Calculated properties

At the r2SCAN+rVV10 level, one HCl molecule in amorphous phase of Si4O5N2 (remark: not checked against measurements; a learned potential made the glass; for the intact gas, which may also react with the glass; in some cells a lower path may be missing, or the top is approximate, as no saddle converged) shows a median permeation activation energy EP (5 cells, maximum along the most favorable pathway through the glass, measured from the free gas) of 2.73 eV, an E_top − E_gas for permeation, ZPE included (highest point of the easiest path through the glass above the free-gas level, 5-cell median) of 2.81 eV, a median of ETS − E_min for diffusion over 5 cells (TS: highest point of the easiest path through the glass, min: lowest-energy site) of 2.94 eV and a diffusion activation barrier ED with zero-point vibrational energy (deepest well to the highest point on the easiest path through the amorphous matrix, median for 5 cells) of 2.96 eV.
At the harmonic transition-state theory on RPBE//rev-vdW-DF2 level, the reaction NH3* + I* → NH2* + HI* on Si-terminated CoSi2(111) shows a log10 of the site-normalized forward rate constant in s⁻¹ at unit coverages, 200 °C of -1.0, a log10 of the site-normalized forward rate constant in s⁻¹ at unit coverages, 300 °C of 1.3, a log10 of the site-normalized forward rate constant in s⁻¹ at unit coverages, 400 °C of 3.0 and a lg(k_rev/s⁻¹) at 300 °C, site-normalised, unit coverages of 9.6.
At the rev-vdW-DF2 on r2SCAN+rVV10 geometries level, the reaction Si-N + H2O → Si-OH + H-N of one molecule with one Si-N bond in amorphous Si40O40N18C10H14 cell representing SiOCN with 11 at.% H (at one 1.75 Å bond picked for a low product, with the attacked Si bonded to 2 O and 2 N, and the leaving N to 3 Si at angles of 125° and 126° to the bond) (remark: the same calculation in r2SCAN+rVV10 missed its lab check on reaction energies; the glass is a bond-switching model) shows an energy of reaction from the separated gas molecule and glass, negative when energetically favored of -1.33 eV.
At the r2SCAN+rVV10 level, a C atom (in C3H6O; bonded to 3 H and C; 0.3 Å above the adsorbate-free surface's top heavy atom) of reacted acetone (inserted into a surface Si-O bond) on SiO2 (amorphous, dried, strained and exposed Si, free OH: 1.4/nm²) (coverage 0.69 per nm²) (remark: one small patch, and a learned potential made the glass; the surface is metastable, as it has a lower form; other products may be lower) shows a bond length d(C-H) of 1.09 Å and a carbon–carbon bond length of 1.51 Å.
According to r2SCAN, an O atom (bonded to 1 Ga and 2 Zn; 3.65 Å from the defect) at interstitial H (charge -1; as a hydroxyl; nearest metals Ga at 2.4 Å, In at 2.7 Å, In at 2.8 Å, Zn at 3.0 Å and In at 3.0 Å) in amorphous In-Ga-Zn oxide (In:Ga:Zn = 1:1:2) (remark: such values missed their lab check; a learned potential made the glass; it may ionize in a larger cell; metals trap two of the electrons, and in HSE06 such forms are almost never as stable as charge +1; includes a lasting rearrangement of the glass) has a ¹⁷O quadrupolar coupling constant C_Q of 3.53 MHz and a ηQ of 0.62.
According to LAK, B2 AgCd (remark: not checked against measurements; the lattice has imaginary phonons at 295 K in one or more functionals) has a total Fermi surface area, summed over both spins of 33.5 Å⁻², an average Fermi velocity of 16.0 ×10⁵ m/s and an electronic density of states at the Fermi energy, N(EF) of 0.246 states/(eV atom).
According to RPBE + harmonic transition-state theory on rescaled r2SCAN geometries and vibrations, argon interstitial migration in Mo (molybdenum) [Im-3m] (remark: not checked against measurements; most of the impurity would be trapped at vacancies, so a measured diffusivity would be lower) has a log10 diffusivity (m²/s, T = 100 °C) of -9.5, a log10 diffusivity (m²/s, T = 400 °C) of -8.5, a log10 diffusivity (m²/s, T = 800 °C) of -8.0, a diffusion Ea (local Arrhenius slope, 400 °C) of 0.17 eV and a log10 of the diffusion pre-exponential factor D0 (m²/s) at 400 °C of -7.2.
At the PBE0-D3(BJ)//ωB97X-D3(BJ) level, the gas-phase dissociative ionization e⁻ + ZnFBr → ZnF + Br⁺ + 2 e⁻ (remark: not checked against measurements) shows a minimum energy thermochemically required for the reaction at 0 K of 15.56 eV.